DFT results

A two-dimensional crystal of PbO was studied in revPBE, where its IP equals 3.91 eV.

Within rev-vdW-DF2, a two-dimensional crystal of Pb$_4$S$_3$Se (remark: doubtful) is found to have an IP of 4.43 eV.

A sheet of GaS was studied in PBE+D3(BJ), where its IP equals 5.92 eV.

Within DFT (PBE), a sheet of Bi3AsSe6 (+4.8% uniaxial strain along a shortest lattice vector) (remark: doubtful) is found to have an IP of 5.91 eV.

Within PW91+U, a two-dimensional crystal of Cu$_2$WS$_4$ (uniaxial strain of +4% in the sheet plane, transverse to the shortest primitive vector) is found to have an IP of 5.99 eV.

Within SCAN, a two-dimensional crystal of GeTaVS$_6$ (uniaxial strain of +1.5% in the sheet plane, transverse to the shortest primitive vector) is found to have an IP of 5.68 eV.

A two-dimensional crystal of W$_3$S$_4$Se$_2$ was studied in HSE06@PBE (remark: doubtful), where its IP equals 5.39 eV.

Within HSE06 hybrid DFT, a sheet of MgCaCl4 is found to have an IP of 9.15 eV.

A two-dimensional crystal of SnI$_2$ was studied in DFT (PBEsol), where its IP equals 5.81 eV.

Within DFT (PBEsol), a sheet of WMoTe4 is found to have an IP of 4.84 eV.

Within PBE+SOC, a two-dimensional crystal of MoS$_2$ (uniaxial strain of +2% parallel to the shortest primitive vector, no Poisson relaxation) is found to have an IP of 5.87 eV.

A two-dimensional crystal of WMoS$_4$ was studied in DFT-LDA, where its IP equals 6.05 eV.

Within DFT-LDA, a two-dimensional crystal of Sb$_4$S$_3$Se$_3$ (under an in-plane biaxial strain of +1%) (remark: doubtful) is found to have an IP of 5.64 eV.

A two-dimensional crystal of MgO was studied in DFT (PBEsol), where its IP equals 5.02 eV.

A two-dimensional crystal of BiSbTe$_3$ (under an in-plane biaxial strain of +1.5%) was studied in rSCAN, where its IP equals 5.43 eV.

A two-dimensional crystal of In$_3$Se$_2$S (under an in-plane biaxial strain of +1%) was studied in rSCAN (remark: doubtful), where its IP equals 6.37 eV.